Calculated properties

amorphous indium gallium zinc oxide with an atomic ratio of In:Ga:Zn = 3:2:1, Ga atom (bonded to 4 O; 3.31 Å from the defect) at an O vacancy holding one H (charge +1; as H on metal; the missing O was bonded to 2 In, 1 Ga and 1 Zn; nearest metals Ga at 1.9 Å, Zn at 2.1 Å, In at 2.3 Å, In at 2.7 Å and In at 3.2 Å) by r²SCAN (remark: not checked against measurements; a learned potential made the glass; without the cell's charged background, about 0.2 eV higher per unit of positive charge; with the core hole its sign may differ) => initial-state gallium 1s core-electron binding energy minus its mean value in the film without defects 0.00 eV, Ga 1s BE shift (initial state only, same atom, defective minus pristine) 0.10 eV
amorphous indium gallium zinc oxide with an atomic ratio of In:Ga:Zn = 1:3:6, Ga atom (bonded to 4 O; 3.45 Å from the defect) at interstitial H (charge +1; as a hydroxyl; nearest metals Zn at 2.3 Å, Zn at 2.4 Å, Zn at 2.8 Å, Zn at 2.9 Å and In at 2.9 Å) by r²SCAN (remark: not checked against measurements; a learned potential made the glass; without the cell's charged background, about 0.2 eV higher per unit of positive charge; with the core hole its sign may differ) => initial-state gallium 1s core-electron binding energy minus its mean value in the film without defects 0.24 eV, Ga 1s BE shift (initial state only, same atom, defective minus pristine) 0.05 eV